Calculated properties

Task: estimate the r²SCAN result for the neutral point defect V(Te) (site 2 of 2) in Y6Si2PTe3 (C2/m) (36-atom cell).
Answer: mean outward displacement of first-shell atoms from the defect site -0.012 Å and displacement d_max of the most displaced host atom 0.036 Å

Task: estimate the r²SCAN result for a neutral Ba vacancy (16-fold site) in Ba5Al6 (P-6m2) (33-atom cell).
Answer: mean outward displacement of first-shell atoms from the defect site -0.007 Å and displacement d_max of the most displaced host atom 0.371 Å

Task: estimate the r²SCAN result for a neutral P vacancy (site 4 of 6) in In6AlP6Sb (R3m) (42-atom cell).
Answer: mean outward displacement of first-shell atoms from the defect site -0.299 Å and displacement d_max of the most displaced host atom 0.312 Å

Q: What does r²SCAN give for a neutral Sb vacancy in B3PAsSb (Cm) (36-atom cell)?
A: The mean outward displacement of first-shell atoms from the defect site is 0.092 Å and the displacement d_max of the most displaced host atom is 0.182 Å.

Task: estimate the r²SCAN result for the neutral point defect V(Si) (next to 2 Ge, 1 Si and 1 Sn) in Sn3Ge4Si5 (P1) (24-atom cell).
Answer: mean outward displacement of first-shell atoms from the defect site -0.367 Å and displacement d_max of the most displaced host atom 1.314 Å

Task: estimate the r²SCAN result for the neutral point defect V(Ba) in BaSi (Pnma) (32-atom cell).
Answer: mean outward displacement of first-shell atoms from the defect site 0.084 Å and displacement d_max of the most displaced host atom 0.158 Å

Task: estimate the r²SCAN+D3(BJ) result for the neutral point defect V(F) (site 1 of 6) in BaRh2F12 (P-1) (30-atom cell).
Answer: mean outward displacement of first-shell atoms from the defect site 0.048 Å and displacement d_max of the most displaced host atom 0.321 Å

Q: What does PBEsol give for the neutral point defect V(Mn) (site 3 of 4) in Hf3NbMn8 (R3m) (36-atom cell)?
A: The mean outward displacement of first-shell atoms from the defect site is -0.040 Å and the displacement d_max of the most displaced host atom is 0.058 Å.

Q: What does r²SCAN+D3(BJ) give for the neutral point defect V(Zr) in ZrPt2Se4Te2 (P3m1) (36-atom cell)?
A: The mean outward displacement of first-shell atoms from the defect site is 0.068 Å and the displacement d_max of the most displaced host atom is 0.327 Å.

Q: What does r²SCAN give for the neutral point defect Pt(Ni) in Fe2Co2PtNi (P3m1) (36-atom cell)?
A: The mean outward displacement of first-shell atoms from the defect site is 0.068 Å and the displacement d_max of the most displaced host atom is 0.156 Å.

Task: estimate the r²SCAN result for the neutral point defect Al(Sb) (site 2 of 2) in Al7As4Sb3 (Imm2) (28-atom cell).
Answer: mean outward displacement of first-shell atoms from the defect site -0.049 Å and displacement d_max of the most displaced host atom 0.074 Å

Task: estimate the r²SCAN result for the neutral point defect V(Zr) in ZrTi3C2 (P-3m1) (36-atom cell).
Answer: mean outward displacement of first-shell atoms from the defect site 0.057 Å and displacement d_max of the most displaced host atom 0.083 Å

Task: estimate the HSE06 result for the neutral point defect Y(Ga) in YSc2GaN4 (Pm) (32-atom cell).
Answer: mean outward displacement of first-shell atoms from the defect site 0.194 Å and displacement d_max of the most displaced host atom 0.273 Å

Task: estimate the r²SCAN result for the neutral point defect V(Ni) (site 2 of 2) in Ni6InSb (P-6m2) (24-atom cell).
Answer: mean outward displacement of first-shell atoms from the defect site -0.014 Å and displacement d_max of the most displaced host atom 0.116 Å

Q: What does r²SCAN give for the neutral point defect V(N) (next to 3 Al and 1 In) in In2Al3N5 (C2) (30-atom cell)?
A: The mean outward displacement of first-shell atoms from the defect site is 0.050 Å and the displacement d_max of the most displaced host atom is 0.300 Å.

Q: What does r²SCAN give for the neutral point defect Vac(Mo) in V6WMo (Amm2) (32-atom cell)?
A: The mean outward displacement of first-shell atoms from the defect site is -0.098 Å and the displacement d_max of the most displaced host atom is 0.140 Å.

Task: estimate the r²SCAN result for the neutral point defect Al(Ir) in Ir2Al3 (P-3m1) (45-atom cell).
Answer: mean outward displacement of first-shell atoms from the defect site 0.072 Å and displacement d_max of the most displaced host atom 0.227 Å

Q: What does r²SCAN give for the neutral point defect Cu(Ga) (5-fold site) in Ca2Cu4ZnGa3 (P-4m2) (30-atom cell)?
A: The mean outward displacement of first-shell atoms from the defect site is -0.095 Å and the displacement d_max of the most displaced host atom is 0.281 Å.

Q: What does r²SCAN give for the neutral point defect V(P) (site 1 of 4) in GaAl7P4As4 (P1) (32-atom cell)?
A: The mean outward displacement of first-shell atoms from the defect site is -0.190 Å and the displacement d_max of the most displaced host atom is 0.362 Å.

Task: estimate the r²SCAN result for the neutral point defect V(H) in CsAlH2 (Cmcm) (64-atom cell).
Answer: mean outward displacement of first-shell atoms from the defect site 0.080 Å and displacement d_max of the most displaced host atom 0.223 Å

Q: What does r²SCAN give for a neutral Cs-on-Na antisite in Cs2NaVO4 (P21/m) (32-atom cell)?
A: The mean outward displacement of first-shell atoms from the defect site is 0.318 Å and the displacement d_max of the most displaced host atom is 0.869 Å.

Task: estimate the r²SCAN result for the neutral point defect V(Zr) (11-fold site) in Zr2Ge (P31m) (27-atom cell).
Answer: mean outward displacement of first-shell atoms from the defect site -0.014 Å and displacement d_max of the most displaced host atom 0.185 Å

Task: estimate the r²SCAN result for the neutral point defect Ga(Al) in Ga2AlN3 (C222_1) (48-atom cell).
Answer: mean outward displacement of first-shell atoms from the defect site 0.051 Å and displacement d_max of the most displaced host atom 0.052 Å

Task: estimate the r²SCAN result for a neutral Ag vacancy in AgCd2GaSe4 (Cm) (32-atom cell).
Answer: mean outward displacement of first-shell atoms from the defect site -0.172 Å and displacement d_max of the most displaced host atom 0.273 Å

Q: What does r²SCAN give for the neutral point defect V(In) in Cu3In2 (P-3m1) (45-atom cell)?
A: The mean outward displacement of first-shell atoms from the defect site is -0.124 Å and the displacement d_max of the most displaced host atom is 0.365 Å.

Task: estimate the r²SCAN result for the neutral point defect V(O) (site 2 of 7) in Na2Ti6O13 (C2/m) (42-atom cell).
Answer: mean outward displacement of first-shell atoms from the defect site 0.199 Å and displacement d_max of the most displaced host atom 0.478 Å

Q: What does r²SCAN give for a neutral Sn vacancy (site 1 of 3) in SnSi3 (P3m1) (36-atom cell)?
A: The mean outward displacement of first-shell atoms from the defect site is -0.536 Å and the displacement d_max of the most displaced host atom is 0.674 Å.

Q: What does r²SCAN give for the neutral point defect V(Ga) in Pt6GaGe (I-42m) (32-atom cell)?
A: The mean outward displacement of first-shell atoms from the defect site is -0.031 Å and the displacement d_max of the most displaced host atom is 0.044 Å.

Q: What does PBEsol give for a neutral Zn vacancy in HgZnSe2 (Pmn21) (32-atom cell)?
A: The mean outward displacement of first-shell atoms from the defect site is -0.151 Å and the displacement d_max of the most displaced host atom is 0.276 Å.

Q: What does r²SCAN give for the neutral point defect V(Al) in HfAuAl (P-6m2) (36-atom cell)?
A: The mean outward displacement of first-shell atoms from the defect site is -0.136 Å and the displacement d_max of the most displaced host atom is 0.195 Å.

Q: What does r²SCAN give for the neutral point defect V(Hg) (site 3 of 3) in Cd2Hg3STe4 (Cm) (30-atom cell)?
A: The mean outward displacement of first-shell atoms from the defect site is -0.282 Å and the displacement d_max of the most displaced host atom is 0.376 Å.

Task: estimate the r²SCAN result for the neutral point defect V(Sr) (14-fold site) in Ba2Sr3In5Sn (P-6m2) (33-atom cell).
Answer: mean outward displacement of first-shell atoms from the defect site -0.112 Å and displacement d_max of the most displaced host atom 0.668 Å